Relaxed structures from a DFT study of these cases:
- the reaction Cu(SCH3)* + Cl* + CH3SH(g) → Cu(SCH3)2* + HCl(g) at a top Cu atom (originally bonded to 4 Cl) on CuCl2(001)
- the reaction Cu(SCH3)2* → Cu vacancy + Cu(SCH3)2(g) at a top Cu atom (originally bonded to 4 Cl) on CuCl2(001)
- the reaction Cu* + 2 Cl* → Cu vacancy + CuCl2(g) at a top Cu atom (originally bonded to 4 Cl) on CuCl2(001)
- the reaction Cu* + 2 Cl* + 2 CH3SH(g) → Cu vacancy + Cu(SCH3)2(g) + 2 HCl(g) at a top Cu atom (originally bonded to 4 Cl) on CuCl2(001)
- the etch reaction CuCl2(s) + 2 CH3SH(g) → Cu(SCH3)2(g) + 2 HCl(g) of bulk CuCl2 (C2/m)
- a top Cu atom (originally bonded to 4 Cl) carrying 1 SCH3 (the surface has 1 Cl fewer) on CuCl2(001)
- a top Cu atom (originally bonded to 4 Cl) carrying 2 SCH3 (the surface has 2 Cl fewer) on CuCl2(001)

They can include metastable forms and reference structures, such as a clean host or a free molecule. Learned potentials proposed many of the starting structures, and made any amorphous part.

A slab (C2Cl58Cu30H6S2, net moment 30 μB), relaxed in r2SCAN+rVV10 with the first 30 atoms held:
98
Lattice="13.0369 0 0 -2.5868 12.7777 0 0 0 27.5" pbc="T T F"
Cl 9.778 0.508 6
Cl 6.129 1.36 6
Cl 2.48 2.212 6.001
Cl 11.868 3.064 6
Cl 8.219 3.916 6
Cl 4.57 4.767 6.001
Cl 0.921 5.619 6
Cl 10.309 6.471 6
Cl 6.66 7.323 6.001
Cl 3.011 8.175 6
Cl -0.638 9.027 6
Cl 8.75 9.879 6
Cl 5.101 10.73 6
Cl 1.452 11.582 6
Cl -2.197 12.434 6.001
Cu 4.473 0.582 7.36
Cu 0.824 1.434 7.36
Cu 10.212 2.286 7.36
Cu 6.563 3.138 7.36
Cu 2.914 3.989 7.36
Cu -0.735 4.841 7.36
Cu 8.653 5.693 7.36
Cu 5.004 6.545 7.36
Cu 1.355 7.397 7.36
Cu 10.743 8.249 7.36
Cu 7.094 9.1 7.36
Cu 3.445 9.952 7.36
Cu -0.204 10.804 7.36
Cu 9.184 11.656 7.36
Cu 5.535 12.508 7.36
Cl 12.203 0.658 8.717
Cl 8.556 1.509 8.718
Cl 4.907 2.359 8.718
Cl 1.256 3.213 8.717
Cl 10.646 4.063 8.72
Cl 6.999 4.913 8.718
Cl 3.348 5.766 8.72
Cl -0.302 6.619 8.719
Cl 9.089 7.469 8.718
Cl 5.439 8.321 8.721
Cl 1.788 9.175 8.718
Cl -1.859 10.026 8.718
Cl 7.529 10.878 8.72
Cl 3.878 11.731 8.717
Cl 0.23 12.581 8.719
Cl 1.205 1.122 11.735
Cl 3.295 3.625 11.735
Cl 5.437 6.165 11.734
Cl 1.683 7.122 11.746
Cl 7.551 8.749 11.734
Cl 9.617 11.353 11.734
Cl 5.868 12.24 11.741
Cl 4.84 0.278 11.755
Cl 10.584 1.979 11.756
Cl 6.933 2.824 11.757
Cl -0.361 4.536 11.755
Cl 9.027 5.384 11.758
Cl 11.124 7.946 11.756
Cl 3.759 9.693 11.751
Cl 0.168 10.505 11.756
Cu 12.59 0.355 13.09
Cu 8.918 1.211 13.11
Cu 5.257 2.058 13.098
Cu 1.629 2.892 13.091
Cu 11.022 3.757 13.114
Cu 7.327 4.638 13.073
Cu 3.756 5.4 13.099
Cu 0.059 6.319 13.113
Cu 9.424 7.2 13.072
Cu -1.495 9.741 13.097
Cu 7.971 10.548 13.099
Cu 0.605 12.277 13.114
Cu 5.911 7.933 13.166
Cu 2.197 8.84 13.178
Cu 4.29 11.395 13.178
S 4.037 7.29 14.28
S 6.169 9.9 14.273
Cl 7.271 0.451 14.498
Cl 3.628 1.272 14.485
Cl -0.023 2.125 14.461
Cl 9.366 2.982 14.475
Cl 5.713 3.834 14.479
Cl 2.062 4.648 14.474
Cl 11.448 5.532 14.478
Cl 7.791 6.397 14.487
Cl 0.479 8.087 14.497
Cl 9.893 8.942 14.477
Cl 2.577 10.661 14.527
Cl -1.046 11.493 14.482
Cl 8.369 12.357 14.474
C 4.294 6.918 16.031
C 6.574 9.726 16.026
H 5.321 6.598 16.2
H 7.193 8.844 16.182
H 3.605 6.124 16.313
H 7.113 10.62 16.337
H 4.071 7.816 16.605
H 5.643 9.647 16.584

A slab (C2Cl58Cu30H6S2, net moment 30 μB), relaxed in r2SCAN+rVV10 with the first 30 atoms held:
98
Lattice="13.0369 0 0 -2.5868 12.7777 0 0 0 27.5" pbc="T T F"
Cl 9.778 0.508 6
Cl 6.129 1.36 6
Cl 2.48 2.212 6.001
Cl 11.868 3.064 6
Cl 8.219 3.916 6
Cl 4.57 4.767 6.001
Cl 0.921 5.619 6
Cl 10.309 6.471 6
Cl 6.66 7.323 6.001
Cl 3.011 8.175 6
Cl -0.638 9.027 6
Cl 8.75 9.879 6
Cl 5.101 10.73 6
Cl 1.452 11.582 6
Cl -2.197 12.434 6.001
Cu 4.473 0.582 7.36
Cu 0.824 1.434 7.36
Cu 10.212 2.286 7.36
Cu 6.563 3.138 7.36
Cu 2.914 3.989 7.36
Cu -0.735 4.841 7.36
Cu 8.653 5.693 7.36
Cu 5.004 6.545 7.36
Cu 1.355 7.397 7.36
Cu 10.743 8.249 7.36
Cu 7.094 9.1 7.36
Cu 3.445 9.952 7.36
Cu -0.204 10.804 7.36
Cu 9.184 11.656 7.36
Cu 5.535 12.508 7.36
Cl 12.205 0.656 8.719
Cl 8.556 1.51 8.717
Cl 4.906 2.36 8.718
Cl 1.259 3.211 8.72
Cl 10.648 4.061 8.719
Cl 6.998 4.914 8.719
Cl 3.347 5.766 8.718
Cl -0.3 6.617 8.72
Cl 9.09 7.469 8.719
Cl 5.438 8.322 8.719
Cl 1.787 9.174 8.718
Cl -1.859 10.026 8.718
Cl 7.529 10.879 8.719
Cl 3.877 11.732 8.716
Cl 0.23 12.582 8.719
Cl 10.605 1.962 11.749
Cl 6.95 2.778 11.746
Cl 9.084 5.343 11.73
Cl 5.359 6.203 11.749
Cl 7.496 8.782 11.713
Cl 3.76 9.681 11.718
Cl 5.873 12.238 11.708
Cl 4.843 0.276 11.756
Cl 1.215 1.132 11.758
Cl 3.304 3.667 11.771
Cl -0.347 4.534 11.753
Cl 1.752 7.076 11.76
Cl 11.188 7.944 11.758
Cl 0.188 10.502 11.759
Cl 9.636 11.34 11.752
Cu 12.601 0.342 13.112
Cu 8.909 1.212 13.074
Cu 5.287 2.045 13.114
Cu 1.644 2.899 13.122
Cu 11.015 3.762 13.083
Cu 7.39 4.573 13.088
Cu 3.722 5.454 13.124
Cu 0.072 6.324 13.098
Cu 9.532 7.137 13.108
Cu 2.163 8.871 13.106
Cu -1.482 9.736 13.105
Cu 7.967 10.547 13.101
Cu 4.286 11.395 13.134
Cu 0.618 12.278 13.117
Cu 5.899 7.922 13.176
S 6.123 9.902 14.219
S 7.72 6.469 14.269
Cl 7.289 0.427 14.481
Cl 3.637 1.27 14.488
Cl -0.018 2.124 14.475
Cl 9.384 2.965 14.47
Cl 5.746 3.796 14.503
Cl 2.07 4.669 14.488
Cl 11.452 5.53 14.473
Cl 4.14 7.213 14.521
Cl 0.528 8.073 14.482
Cl 9.922 8.941 14.506
Cl 2.586 10.644 14.486
Cl -1.026 11.493 14.484
Cl 8.376 12.336 14.491
C 8.091 6.101 16
C 6.405 9.735 15.992
H 8.751 5.237 16.057
H 7.292 9.13 16.17
H 8.58 6.969 16.439
H 5.525 9.265 16.43
H 6.546 10.732 16.405
H 7.151 5.889 16.507

A slab (C2Cl58Cu30H6S2, net moment 30 μB), relaxed in r2SCAN+rVV10 with the first 30 atoms held:
98
Lattice="13.0369 0 0 -2.5868 12.7777 0 0 0 27.5" pbc="T T F"
Cl 9.778 0.508 6
Cl 6.129 1.36 6
Cl 2.48 2.212 6.001
Cl 11.868 3.064 6
Cl 8.219 3.916 6
Cl 4.57 4.767 6.001
Cl 0.921 5.619 6
Cl 10.309 6.471 6
Cl 6.66 7.323 6.001
Cl 3.011 8.175 6
Cl -0.638 9.027 6
Cl 8.75 9.879 6
Cl 5.101 10.73 6
Cl 1.452 11.582 6
Cl -2.197 12.434 6.001
Cu 4.473 0.582 7.36
Cu 0.824 1.434 7.36
Cu 10.212 2.286 7.36
Cu 6.563 3.138 7.36
Cu 2.914 3.989 7.36
Cu -0.735 4.841 7.36
Cu 8.653 5.693 7.36
Cu 5.004 6.545 7.36
Cu 1.355 7.397 7.36
Cu 10.743 8.249 7.36
Cu 7.094 9.1 7.36
Cu 3.445 9.952 7.36
Cu -0.204 10.804 7.36
Cu 9.184 11.656 7.36
Cu 5.535 12.508 7.36
Cl 12.205 0.656 8.719
Cl 8.555 1.51 8.716
Cl 4.906 2.36 8.718
Cl 1.259 3.211 8.72
Cl 10.648 4.062 8.719
Cl 6.998 4.914 8.72
Cl 3.347 5.766 8.719
Cl -0.3 6.617 8.72
Cl 9.09 7.469 8.719
Cl 5.438 8.322 8.719
Cl 1.787 9.174 8.718
Cl -1.86 10.026 8.718
Cl 7.529 10.879 8.719
Cl 3.876 11.732 8.716
Cl 0.23 12.582 8.719
Cl 10.603 1.96 11.749
Cl 6.945 2.776 11.748
Cl 9.081 5.339 11.731
Cl 7.49 8.78 11.715
Cl 3.759 9.68 11.72
Cl 5.869 12.237 11.708
Cl 4.836 0.275 11.76
Cl 1.213 1.13 11.758
Cl 3.301 3.667 11.774
Cl -0.349 4.533 11.754
Cl 5.359 6.202 11.756
Cl 1.752 7.075 11.763
Cl 11.183 7.943 11.758
Cl 0.185 10.501 11.759
Cl 9.631 11.339 11.751
Cu 12.599 0.341 13.114
Cu 8.907 1.211 13.074
Cu 5.283 2.044 13.116
Cu 1.64 2.897 13.124
Cu 11.012 3.76 13.084
Cu 7.386 4.57 13.091
Cu 3.72 5.453 13.129
Cu 0.071 6.322 13.099
Cu 9.527 7.134 13.107
Cu 2.161 8.87 13.109
Cu -1.485 9.736 13.103
Cu 7.961 10.549 13.097
Cu 4.281 11.395 13.135
Cu 0.611 12.273 13.122
Cu 5.897 7.922 13.181
S 6.123 9.901 14.225
S 7.719 6.464 14.275
Cl 7.287 0.425 14.482
Cl 3.633 1.268 14.489
Cl -0.021 2.122 14.478
Cl 9.382 2.962 14.471
Cl 5.741 3.795 14.506
Cl 2.067 4.668 14.49
Cl 11.451 5.527 14.474
Cl 4.137 7.216 14.522
Cl 0.523 8.072 14.483
Cl 9.917 8.938 14.502
Cl 2.583 10.645 14.488
Cl -1.037 11.49 14.49
Cl 8.372 12.334 14.489
H 8.82 5.271 16.047
C 8.104 6.089 16.001
C 6.421 9.745 15.996
H 7.378 9.256 16.168
H 5.606 9.163 16.426
H 6.435 10.747 16.422
H 7.177 5.806 16.496
H 8.529 6.981 16.459
